HfVGa (I4/mmm) by DFT-PBEsol → bulk modulus 151 GPa
Zr3AlN (Cmcm), (010) surface by DFT-r2SCAN → work function 3.8 eV
tetragonal PdBe3Cd4Sn8P16 (I-4) by DFT-r2SCAN → bulk modulus 71 GPa
monoclinic NiP2 (C2/c), (1 0 0) face, without spin polarization by DFT-r2SCAN → surface energy 0.9 J/m²
monoclinic Ta2Te3 (C2/m) by r2SCAN+rVV10 → bulk modulus 43 GPa
orthorhombic Nd3Ir (Pnma) by r2SCAN+rVV10 → volume 29 Å³ per atom
hexagonal Sr2Ni12As7 (P-6) by DFT-r2SCAN → density 7.87 g/cm³, energy above competing phases 62 meV/atom, cohesive energy 4.22 eV/atom, states at Fermi level 0.71 per eV per atom
Ba2PI (R-3m) by DFT-r2SCAN → density 4.40 g/cm³, energy above competing phases -89 meV/atom, cohesive energy 3.89 eV/atom [expt.: density = 4.48 g/cm³ (anti-α-NaFeO2 type)]
cubic AgGe3Te4 (Pm-3m) by r2SCAN+rVV10 → theoretical band gap 0.0 eV
antiperovskite Ce3AlN by DFT-r2SCAN → density 6.39 g/cm³, energy above competing phases -25 meV/atom, cohesive energy 4.94 eV/atom, states at Fermi level 0.87 per eV per atom
trigonal Ca3Ga3Ge2TaO14 (P321), (11-21) face by DFT-r2SCAN → surface energy 1.1 J/m²
tetragonal Ga2MoO6 (P42/mnm), C interstitial defect (C_{i}) by DFT-r2SCAN → volume that one added C atom takes up 17.3 Å³, change of the cell's net moment with one C atom added 2 μB